DFT results

compound; system; method; remark; ¹⁷O quadrupolar coupling constant C_Q [MHz]
underdense amorphous InGaZnO4 of density 5.53 g/cm³; "O atom (bonded to 2 In and 1 Ga; 3.89 Å from the defect) at interstitial H (charge -1; as H on metal; nearest metals Zn at 1.6 Å, Zn at 2.0 Å, Zn at 2.6 Å, Ga at 3.1 Å and Ga at 3.2 Å)"; HSE06 on r2SCAN geometries; "such values missed their lab check; a learned potential made the glass; usually not the lowest form at this charge"; 5.62